Calculated properties

ordered Ba<sub>0.2</sub>Ca<sub>0.8</sub>Au (P4/mmm, No. 123)
functional: r²SCAN
average Bader charge of Ba: 1.17 e
average Bader charge of Ca: 1.39 e
average Bader charge of Au: -1.35 e

La3Hf2O4N3 (Imm2)
functional: r2SCAN + SOC
spin splitting ΔE<sub>VB</sub>: 0.00 meV
valence-band linear Rashba/Dresselhaus spin-splitting coefficient: 0.11 eV Å
conduction-band spin splitting: 0.00 meV

C<sub>7</sub>H<sub>7</sub>Cl<sub>2</sub>NO<sub>2</sub>S (P-1, No. 2)
functional: r2SCAN+rVV10
average Bader volume of C: 10.0 Å^3
average Bader volume of H: 5.6 Å^3
average Bader volume of O: 18.2 Å^3
average Bader volume of N: 13.7 Å^3
average Bader volume of S: 5.6 Å^3
average Bader volume of Cl: 28.1 Å^3

As1 Br8 Co2 Cs1 (R-3)
functional: r2SCAN+U+rVV10
shortest Co–Br bond length: 2.34 Å
shortest As–Br bond length: 2.66 Å
shortest Cs–Br bond length: 3.84 Å

N<sub>2</sub>Se<sub>2</sub>Sn (C2/m, No. 12)
functional: r2SCAN+rVV10
hole effective mass along b: 0.42 m_e
hole effective mass along a: 0.44 m_e

Cs<sub>2</sub>F<sub>4</sub>OTe (Cmcm, No. 63)
functional: r²SCAN
electron effective mass along [100]: 2.4 m_e
electron effective mass along [001]: 2.6 m_e
electron effective mass along b: 3.1 m_e

GaY (Cmcm, No. 63)
functional: r²SCAN
magnetic moment per atom: 0.13 μB per atom

CoSi<sub>4</sub> (P3<sub>1</sub>21, No. 152)
functional: r²SCAN
elastic constant C<sub>11</sub>: 225 GPa
elastic constant C<sub>12</sub>: 87.4 GPa
elastic constant C<sub>13</sub>: 68.9 GPa
elastic constant C<sub>33</sub>: 307 GPa
elastic constant C<sub>44</sub>: 81.6 GPa
elastic constant C<sub>14</sub>: 2.3 GPa

barium chromate(V) (Cc, No. 9)
functional: r2SCAN+U shifted to the HSE06 gap
n (E ∥ b, λ = 589 nm): 2.14
n(589 nm) at 37° from c: 2.17
principal refractive index at 589 nm (51° from a): 2.20

Cl<sub>2</sub>F<sub>3</sub>HRb<sub>6</sub> (C2/m, No. 12)
functional: r2SCAN+rVV10
electric field gradient V<sub>zz</sub> at H: 0.023 ×10²¹ V/m²
asymmetry parameter of the electric field gradient at H: 0.76
H quadrupolar coupling magnitude: 0.0016 MHz
highest ν<sub>NQR</sub>(H): 0.0015 MHz
electric field gradient V<sub>zz</sub> at Cl: 1.07 ×10²¹ V/m²
asymmetry parameter of the electric field gradient at Cl: 0.22

MgPd<sub>2</sub>Zn<sub>2</sub>Zr<sub>2</sub> (C2/m, No. 12)
functional: r²SCAN
G-modulus: 47.4 GPa
E-modulus: 126 GPa
Poisson's ratio (μ): 0.33
ρ<sub>calc</sub>: 7.51 g/cm3
B: 122 GPa
universal anisotropy: 0.68

ordered KBr<sub>0.2</sub>Cl<sub>0.8</sub> (C2/m, No. 12)
functional: r2SCAN+rVV10
ΔE(VB1–VB2): 0.09 eV

Br<sub>6</sub>CdCs<sub>2</sub>H<sub>2</sub> (C2/m, No. 12)
functional: HSE
calculated bandgap: 3.82 eV

FeNb<sub>2</sub>W (P4/mmm, No. 123)
functional: r²SCAN
incompressibility: 197 GPa

In<sub>3</sub>MoTi<sub>4</sub> (P4/mmm, No. 123)
functional: r²SCAN
formation energy: -0.24 eV atom⁻¹

Cr2IrC (P63/mmc)
functional: r²SCAN
N(E<sub>F</sub>) including spin-orbit coupling: 0.66 per eV per atom
atomization energy per atom with SOC: 5.31 eV atom⁻¹

Cr<sub>2</sub>MnSSe<sub>3</sub> (Cm, No. 8)
functional: r²SCAN
density-of-states mass of conduction electrons: 1.6 m_e
effective density of states at the conduction band edge at room temperature: 5.2e+19 cm^-3
energy of the next same-spin conduction band above the lowest conduction band: 0.40 eV
m<sub>h</sub>: 1.3 m_e
m<sub>h</sub>* (DOS): 2.3 m_e
effective density of states at the valence band edge at room temperature: 8.7e+19 cm^-3

AuPdSr (Imma, No. 74)
functional: r²SCAN
Pd quadrupolar coupling magnitude: 176 MHz
highest ν<sub>NQR</sub>(Pd): 52.7 MHz

RhPd4Pt4 (I4/mmm)
functional: r²SCAN
N(E<sub>F</sub>) including spin-orbit coupling: 1.32 per eV per atom

Au<sub>2</sub>CuZn (P4/mmm, No. 123)
functional: r²SCAN
electronic DOS at the Fermi energy: 0.29 per eV per atom

SmMgPd (P-62m)
functional: r²SCAN
electronic DOS at the Fermi energy: 0.76 per eV per atom

AlNi<sub>2</sub>Y (Pmmn, No. 59)
functional: r²SCAN
free-carrier plasma energy without interband screening: 4.56 eV
smallest eigenvalue of the unscreened plasma frequency tensor: 3.04 eV
energy of the lowest-lying plasmon: 13.68 eV
negative of the ratio of the real to the imaginary part of the permittivity at 633 nm: 0.53
opaque-surface solar absorptance α<sub>sol</sub>: 36 %
visible transmittance T<sub>vis</sub> at a film thickness of 10 nm: 32 %

NbNiPd (Cmcm, No. 63)
functional: r²SCAN
G-modulus: 76.3 GPa
E-modulus: 204 GPa
Poisson's ratio (μ): 0.34
ρ<sub>calc</sub>: 10.1 g/cm3
B: 213 GPa
universal anisotropy: 0.24

AgO<sub>4</sub>Te (P2/m, No. 10)
functional: HSE
calculated bandgap: 1.88 eV